First-principles data

According to DFT-r2SCAN, Cu4Au5Ge (P4/mmm) has a resistivity times mean free path along worst axis of 11.7 ×10⁻¹⁶ Ω m².

According to DFT-r2SCAN, BaMg2PtSi (I4mm) has a states at the Fermi level per eV per atom of its element (Ba 5d) of 0.56, a states at the Fermi level per eV per atom of its element (Pt 5d) of 0.14 and a states at the Fermi level per eV per atom of its element (Si 3p) of 0.53.

At the DFT-r2SCAN level, FeCo2Pt (I-4m2) shows a states at the Fermi level of 0.70 per eV per atom.

At the DFT-r2SCAN level, WCo2RuP4 (P-6m2) shows a states at Fermi level with spin-orbit coupling of 0.40 per eV per atom and a cohesive energy with spin-orbit coupling of 5.02 eV/atom.

According to r²SCAN+U, Co4Ta2O9 (P-3c1) has a volume of 10.9 Å³/atom.

According to DFT-r2SCAN, ordered Ni3Ge0.5Si0.5 (P4/mmm) has an interband ε2 (0.5 eV) of 56, an interband ε2 (0.75 eV) of 41, an interband ε2 (1 eV) of 38, an interband ε2 (1.25 eV) of 35, an interband ε2 (1.5 eV) of 29 and an interband ε2 (2 eV) of 17.

According to DFT-r2SCAN, Mg2Rh6N (Fm-3m) has a states at the Fermi level of 0.66 per eV per atom.

At the r²SCAN+rVV10 level, NaCaTaS4 (P21/m) shows a theoretical band gap of 2.51 eV.

According to r²SCAN+rVV10, Ca2CoSi (R3m) has a states at the Fermi level per eV per atom of its element (Ca 3d) of 0.38, a states at the Fermi level per eV per atom of its element (Co 3d) of 1.14 and a states at the Fermi level per eV per atom of its element (Si 3p) of 0.63.

At the DFT-r2SCAN level, Nd2BiO2 (I4/mmm) shows a states at the Fermi level per eV per atom of its element (Nd 5d) of 0.060, a states at the Fermi level per eV per atom of its element (Bi 6s) of 0.013, a states at the Fermi level per eV per atom of its element (Bi 6p) of 0.50 and a states at the Fermi level per eV per atom of its element (O 2p) of 0.014.

According to r²SCAN+rVV10, CaCeCuSe3 (Cmcm) has a field gradient Vzz (Ca) of -1.65 ×10²¹ V/m², a field gradient's asymmetry (Ca) of 0.32, a quadrupole coupling size (Ca) of 1.63 MHz, a highest NQR line (Ca) of 0.346 MHz, a field gradient Vzz (Cu) of -1.00 ×10²¹ V/m² and a field gradient's asymmetry (Cu) of 0.71.

At the DFT-r2SCAN level, Ru4ZnAl5 (P4/mmm) shows a mean interband ε2 from 800 to 2500 nm of 25.

According to r²SCAN+rVV10, La4GeP2S (P2/m) has a reflectance (450 nm) of 31 %, a reflectance (550 nm) of 29 %, a reflectance (633 nm) of 32 % and a reflectance (650 nm) of 32 %.

According to DFT-r2SCAN, MgNiRuAl (F-43m) has a shear modulus of 94.7 GPa, a Young's modulus of 237 GPa, a Poisson ratio of 0.25, a density of 6.65 g/cm³, a hydrostatic bulk modulus of 158 GPa and a universal anisotropy index of 0.13.

According to r²SCAN+rVV10, Ga4SnSb2Te (I-42m) has a shear modulus of 30.5 GPa, a Young's modulus of 76.3 GPa, a Poisson ratio of 0.25, a density of 5.51 g/cm³, a hydrostatic bulk modulus of 50.9 GPa and a universal anisotropy index of 0.46.

According to DFT-r2SCAN, Rh2HfGa (I4/mmm) has a field gradient Vzz (Ga) of -0.25 ×10²¹ V/m², a field gradient's asymmetry (Ga) of 0.00, a quadrupole coupling size (Ga) of 1.03 MHz and a highest NQR line (Ga) of 0.513 MHz.